We ran DFT (PBEsol) on YZr2 in R-3m (remark: doubtful) and found that its unscreened plasma frequency along c is 3.822 eV. When Y2CuAl3 in P3m1 is calculated with DFT (PBEsol) (remark: doubtful), the unscreened plasma frequency along c is 1.790 eV. When SrAlPd2Ga in I-4m2 is calculated with DFT (PBEsol) (remark: doubtful), the unscreened plasma frequency along c is 4.063 eV and the c-axis resistivity–mean free path product is 23.25 10⁻¹⁶ Ω m². When LuZr4 in I4/m (lattice parameters set to ScZr4 values) is calculated with DFT (PBEsol) (remark: doubtful), the unscreened plasma frequency along c is 5.002 eV and the c-axis resistivity–mean free path product is 7.880 10⁻¹⁶ Ω m². We ran DFT (PBEsol) on Zn2ScPd3 in P4/mmm (remark: doubtful) and found that its unscreened plasma frequency along c is 2.903 eV and its c-axis resistivity–mean free path product is 35.23 10⁻¹⁶ Ω m². We ran DFT (PBEsol) on Y2Ru3Ni in R-3m (remark: doubtful: two programs disagree under PBEsol) and found that its unscreened plasma frequency along c is 1.557 eV and its c-axis resistivity–mean free path product is 76.78 10⁻¹⁶ Ω m². When ScPd2Cu in I4/mmm is calculated with DFT (r2SCAN) (remark: doubtful), the unscreened plasma frequency along c is 6.139 eV. We ran DFT (PBEsol) on MgTi2Mo in P4/mmm (remark: doubtful) and found that its unscreened plasma frequency along c is 3.300 eV. We ran DFT (PBEsol) on AgPt in P4/nmm (lattice parameters set to RuPt values) (remark: doubtful) and found that its unscreened plasma frequency along c is 4.780 eV. We ran DFT (r2SCAN) on YAl2Ge2 in P-3m1 (remark: doubtful) and found that its unscreened plasma frequency along c is 1.809 eV and its c-axis resistivity–mean free path product is 92.02 10⁻¹⁶ Ω m². When MgMoAu2 in P4/mmm (lattice parameters set to MgMoIr2 values) is calculated with DFT (r2SCAN) (remark: doubtful), the unscreened plasma frequency along c is 3.669 eV. When VTaP2 in P-3m1 is calculated with DFT (PBEsol) (remark: doubtful), the unscreened plasma frequency along c is 3.163 eV. We ran DFT (PBEsol) on Pt3Ag in I4/mmm (remark: doubtful) and found that its unscreened plasma frequency along c is 4.656 eV. We ran DFT (PBEsol) on W2NbRu2Cu in P4mm (lattice parameters set to Ta2NbRu2Cu values) (remark: doubtful) and found that its unscreened plasma frequency along c is 2.225 eV and its c-axis resistivity–mean free path product is 27.53 10⁻¹⁶ Ω m². We ran DFT (PBEsol) on Mg3Zr in P4/mmm (remark: doubtful) and found that its unscreened plasma frequency along c is 2.868 eV. We ran DFT (r2SCAN) on MoAgPt in I4mm (lattice parameters set to MoRhPt values) (remark: doubtful) and found that its unscreened plasma frequency along c is 4.630 eV. We ran DFT (r2SCAN) on TiPd2Cu in I4/mmm (lattice parameters set to HfPd2Cu values) (remark: doubtful) and found that its unscreened plasma frequency along c is 4.438 eV. When ordered TaAs0.5P0.5 in R3m is calculated with DFT (PBEsol) (remark: doubtful), the unscreened plasma frequency along c is 4.196 eV and the c-axis resistivity–mean free path product is 14.59 10⁻¹⁶ Ω m². When AlB2-type TiB2 in P6/mmm is calculated with DFT (r2SCAN) (remark: doubtful), the unscreened plasma frequency along c is 3.514 eV. We ran DFT (PBEsol) on La2CuZnSi2 in P-6m2 (remark: doubtful: two programs disagree under PBEsol) and found that its unscreened plasma frequency along c is 1.422 eV and its c-axis resistivity–mean free path product is 43.35 10⁻¹⁶ Ω m². We ran DFT (PBEsol) on Ba2Sn in I4/mmm (remark: doubtful) and found that its unscreened plasma frequency along c is 2.287 eV. When Ti3MoGa2 in P4/mmm is calculated with DFT (r2SCAN) (remark: doubtful), the unscreened plasma frequency along c is 1.574 eV. We ran DFT (PBEsol) on BaZrAg in P4/nmm (remark: doubtful) and found that its unscreened plasma frequency along c is 1.491 eV. We ran DFT (PBEsol) on V2AlC in R-3m (remark: doubtful) and found that its unscreened plasma frequency along c is 3.821 eV. We ran DFT (PBEsol) on HfNbN2 in P-6m2 (1/1 superlattice) and found that its unscreened plasma frequency along c is 5.553 eV, its ⟨ρλ⟩ (orientational average) is 12.98 10⁻¹⁶ Ω m², its in-plane ρλ product is 18.01 10⁻¹⁶ Ω m², its c-axis resistivity–mean free path product is 8.321 10⁻¹⁶ Ω m², its ν_VRH is 0.259 and its longitudinal sound speed in the polycrystalline material is 6.878 km/s. We ran DFT (r2SCAN) on ScHfAg4 in P4/mmm (remark: doubtful) and found that its unscreened plasma frequency along c is 1.756 eV and its c-axis resistivity–mean free path product is 89.63 10⁻¹⁶ Ω m². When SrPdP in P63/mmc is calculated with DFT (r2SCAN) (remark: doubtful), the unscreened plasma frequency along c is 0.874 eV and the c-axis resistivity–mean free path product is 168.1 10⁻¹⁶ Ω m². We ran DFT (r2SCAN) on BaLaPd2As2 in P-3m1 (remark: doubtful) and found that its unscreened plasma frequency along c is 0.541 eV and its c-axis resistivity–mean free path product is 1058 10⁻¹⁶ Ω m². We ran DFT (PBEsol) on Nb3Rh2Pt in P4/mmm (remark: doubtful) and found that its unscreened plasma frequency along c is 6.095 eV. We ran DFT (r2SCAN) on Y2Ni2Te in P-6m2 (remark: doubtful: two programs disagree under PBEsol) and found that its unscreened plasma frequency along c is 1.214 eV. We ran DFT (r2SCAN) on YTi2Ge2 in I4/mmm (remark: doubtful) and found that its unscreened plasma frequency along c is 4.258 eV. When MoCu2Ag in P4/mmm (lattice parameters set to MoPt2Ag values) is calculated with DFT (r2SCAN) (remark: doubtful), the unscreened plasma frequency along c is 3.474 eV.